DFT results

Mg2SiO4 in P-3m1 by SCAN (remark: doubtful: it includes the strain energy of another functional's geometry) -> enthalpy of formation -3.10 eV per atom; vs expt.: Mg2SiO4 (Pnma): formation enthalpy -3.2189 eV/atom (298 K)
TiPtSe4 in P2/m by r2SCAN+D3(BJ) -> enthalpy of formation -0.80 eV per atom
monoclinic Ca$_{2}$ZnSn$_{2}$ in C2/m by r2SCAN+SOC -> enthalpy of formation -0.62 eV per atom
PbSn2ZnS4 in P4mm by GGA-PBEsol -> enthalpy of formation -0.42 eV per atom
rhombohedral MnCo$_{2}$Zn in R-3m by GGA-PBEsol (remark: not the ground state; doubtful) -> enthalpy of formation 0.01 eV per atom
rhombohedral Zr$_{2}$Mo$_{3}$Ni in R-3m by rVV10 -> enthalpy of formation -0.14 eV per atom
SrCaMo2O8 in I-4 by HSE (remark: doubtful: it includes the strain energy of another functional's geometry) -> enthalpy of formation -2.59 eV per atom
tetragonal Cr$_{8}$Co in I4/mmm by MACE-MPA-0 (machine-learned potential) -> enthalpy of formation 0.07 eV per atom